Computed values

tetragonal Al2CuV [P4/mmm, #123], at the lattice parameters of VPtAl2 by DFT-PBEsol → electron-phonon resistivity at 300 K 11 μΩ-cm